According to LDA, the (110) surface of Ta3In [P4/mmm] (9.6 Å film) (remark: doubtful: it includes the strain energy of another functional's geometry) has a surface energy of 2.20 J/m^2.
At the r2SCAN level, the (100) surface of AgCuTl2Cl6 [I4/mmm] (10.3 Å film) shows a surface energy of 0.24 J/m^2.
According to HSE06, the (110) surface plane of NbO4W [No. 109] (film 4.9 angstroms in thickness) (remark: doubtful: it includes the strain energy of another functional's geometry) has a surface energy of 1.34 J/m^2.
According to SevenNet-0 (machine-learned potential), the (11-20) surface plane of InTi2 [No. 194] (film 7.0 angstroms in thickness) has a surface energy of 1.42 J/m^2.
At the r2SCAN level, the (11-20) surface plane of AgCu2In2Ni [No. 156] (film 8.8 angstroms in thickness) shows a surface energy of 0.96 J/m^2.
At the PET-OMAD-S (machine-learned potential) level, the (100) surface plane of BaInP [No. 129] (film 11.3 angstroms in thickness) shows a surface energy of 0.54 J/m^2.
At the HSE06 level, the (110) surface plane of Au2Nb2Rh [No. 71] (film 9.3 angstroms in thickness) (remark: doubtful: it includes the strain energy of another functional's geometry) shows a surface energy of 1.75 J/m^2.
At the BEEF-vdW level, the (001) surface plane of Au4HfPd4 [No. 139] (film 5.8 angstroms in thickness) (remark: doubtful: it includes the strain energy of another functional's geometry) shows a surface energy of 1.46 J/m^2.
At the PBEsol level, the (11-20) surface plane of GaMgZn [No. 187] (film 13.0 angstroms in thickness) shows a surface energy of 0.92 J/m^2.
At the PBEsol level, the (100) surface plane of Co2IrPt [No. 129] (film 3.7 angstroms in thickness) shows a surface energy of 2.66 J/m^2.
According to HSEsol, the (100) surface of YRh2B2C [I4/mmm] (3.7 Å film) (remark: doubtful: it includes the strain energy of another functional's geometry) has a surface energy of 2.14 J/m^2.
According to SevenNet-0 (machine-learned potential), the (110) surface plane of HfMgSc2 [No. 123] (film 6.8 angstroms in thickness) has a surface energy of 0.96 J/m^2.
According to EAM (force field), the (100) surface of TaCoNi [I4mm] (7.8 Å film) has a surface energy of 2.20 J/m^2.
According to r2SCAN, the (010) surface plane of C3Nb2Ti [No. 12] (film 14.0 angstroms in thickness) has a surface energy of 3.42 J/m^2.
At the PBEsol level, the (001) surface of Pd2Au [C2/c] (11.6 Å film) shows a surface energy of 1.36 J/m^2.
At the HSE06 level, the (101) surface plane of AlCo5Ga4 [No. 123] (film 5.6 angstroms in thickness) (remark: doubtful: it includes the strain energy of another functional's geometry) shows a surface energy of 1.36 J/m^2.
At the r2SCAN+D3(BJ) level, the (111) surface of Cs2PoAt6 [Fm-3m] (6.9 Å film) (remark: doubtful: it includes the strain energy of another functional's geometry) shows a surface energy of 0.12 J/m^2.
At the HSE06 level, the (100) surface plane of CoLa4Te2 [No. 139] (film 7.3 angstroms in thickness) (remark: doubtful: it includes the strain energy of another functional's geometry) shows a surface energy of 0.54 J/m^2.
At the HSE06 level, the (11-20) surface plane of CaGa2Ru [No. 166] (film 4.2 angstroms in thickness) (remark: doubtful: it includes the strain energy of another functional's geometry) shows a surface energy of 1.01 J/m^2.
At the PET-MAD-S 1.6 (machine-learned potential) level, the (11-20) surface of beta-Nb2C [P-31m] (5.4 Å film) shows a surface energy of 3.16 J/m^2.
At the HISS level, the (010) surface plane of C3La2MoW [No. 8] (film 6.8 angstroms in thickness) (remark: doubtful: it includes the strain energy of another functional's geometry) shows a surface energy of 1.69 J/m^2.
At the LDA level, the (100) surface of RbAgGaF6 [C2] (5.7 Å film) (remark: doubtful: it includes the strain energy of another functional's geometry) shows a surface energy of 0.40 J/m^2.
At the r2SCAN level, the (11-20) surface plane of Co2NiSi5Ta [No. 156] (film 7.6 angstroms in thickness) (remark: doubtful: it includes the strain energy of another functional's geometry) shows a surface energy of 2.06 J/m^2.
At the PBEsol level, the (11-20) surface plane of CuF6Pb [No. 148] (film 10.8 angstroms in thickness) shows a surface energy of 0.53 J/m^2.